Simulation summary

HfO2 (Pca21), N on O's site next to Ti on Hf's site, charge 0, spin 1/2, on the O site with 3 Hf at a mean 2.10 Å, about C1 symmetry, nucleus: O with 2 Hf at 2.04 to 2.14 Å and 1 Ti at 2.07 Å, 2.61 Å from the atom with the most spin by HSE06 (remark: this charge is never the stable one; the electron may be partly the host's own) => principal component of A(¹⁷O) with the smallest absolute value -2.50 MHz, principal component of A(¹⁷O) with the second-largest magnitude -2.84 MHz, ¹⁷O HFC principal value A_ii (greatest in magnitude) -21.3 MHz, A_iso^core(¹⁷O) 4.98 MHz
sapphire (aluminum oxide), substitutional La impurity at the Al site paired with a substitutional La impurity at the Al site, charge -1, spin 1/2, about C1 symmetry, nucleus: O with 3 Al at 1.81 to 2.01 Å and 1 La at 2.45 Å, 2.45 Å from the atom with the most spin by HSE06 => principal component of A(¹⁷O) with the smallest absolute value -53.5 MHz, principal component of A(¹⁷O) with the second-largest magnitude -53.8 MHz, ¹⁷O HFC principal value A_ii (greatest in magnitude) -63.9 MHz, A_iso^core(¹⁷O) 1.38 MHz